DFT results

orthorhombic HfO2 in Pca21, #29, complex formed by tantalum at the hafnium position and an interstitial hydrogen atom, charge -1, spin 1/2, about C1 symmetry, nucleus: Hf with 7 O at 2.06 to 2.25 Å, 3.67 Å from the atom with the most spin; r2SCAN on HSE06 geometries (remark: hardly checked against measurements for such a metal; the electron may be partly the host's own; the isotropic part lacks core polarization); isotropic component of the ¹⁷⁷Hf hyperfine tensor 5.03 MHz; ¹⁷⁷Hf anisotropic hyperfine parameter b (A∥ = a + 2b) 0.34 MHz
hafnon (HfSiO4), complex formed by nitrogen at the oxygen position and titanium at the hafnium position, charge 0, spin 1/2, about Cs symmetry, nucleus: Hf with 7 O at 2.10 to 2.28 Å and 1 N at 2.31 Å, 2.31 Å from the atom with the most spin; hybrid DFT (HSE06) (remark: the isotropic part lacks core polarization); isotropic component of the ¹⁷⁷Hf hyperfine tensor -16.1 MHz; ¹⁷⁷Hf anisotropic hyperfine parameter b (A∥ = a + 2b) -0.55 MHz
HfZrO4 in Pc, Al on Hf's site next to W on Hf's site, polar orthorhombic phase, Hf and Zr in alternate (001) planes, charge 0, spin 1/2, about C1 symmetry, nucleus: Hf with 7 O at 2.03 to 2.26 Å, 3.79 Å from the atom with the most spin; DD-PBE0 on HSE06 geometries (remark: hardly checked against measurements for such a metal; the isotropic part lacks core polarization); isotropic component of the ¹⁷⁷Hf hyperfine tensor 3.33 MHz; ¹⁷⁷Hf anisotropic hyperfine parameter b (A∥ = a + 2b) 0.35 MHz
AlN, complex formed by hafnium at the aluminum position and scandium at the aluminum position, charge -1, spin 1, about Cs symmetry, nucleus: Hf with 5 N at 2.05 to 2.79 Å, part of the defect and with the most spin; PBEsol on HSE06 geometries (remark: hardly checked against measurements for such a metal; the orbital term is left out, and may be large; the isotropic part lacks core polarization); isotropic component of the ¹⁷⁷Hf hyperfine tensor 50.1 MHz; ¹⁷⁷Hf anisotropic hyperfine parameter b (A∥ = a + 2b) 6.06 MHz